First-principles data

Q: What does MACE-MPA-0 (machine-learned potential) give for TaPtGe in P21/m?
A: The volume is 16.8 Å³/atom.

Q: What does GGA-PBEsol give for a neutral native Cl interstitial in Cs2RbAlCl6 in No. 225 (periodic cell with 30 atoms)?
A: The theoretical widest gap near the Fermi level is 3.677 eV and the theoretical gap between filled and empty levels is 0.613 eV.

Task: estimate the r2SCAN0+SOC result for LuIn8As9 in No. 8 (close dopant pair) (remark: doubtful: it includes the strain energy of another functional's geometry).
Answer: interaction energy of the pair (negative for attraction) -0.038 eV

Q: What does LDA give for the (311) surface of L12 TiPd3 (3.5 Å thick layer) (remark: doubtful: it includes the strain energy of another functional's geometry)?
A: The surface energy is 2.52 J/m2.

Q: What does Stillinger-Weber (force field) give for Zn4SSe2Te in R3m?
A: The bulk modulus is 88 GPa.

Q: What does GGA-PBEsol give for the (10-10) surface of Y2IrGa3 in No. 194 (9.4 Å thick layer)?
A: The density of states within about 0.2 eV of the Fermi level is 0.485 states/eV per atom.

Q: What does HSE06 give for CsRbBr2F2 in No. 63?
A: The mean distance from Cs to its 5 nearest neighbours is 2.998 Å.

Q: What does mTASK give for the (100) surface of In5P4Sb in No. 44 (8.5 Å thick layer)?
A: The theoretical band gap is 2.21 eV.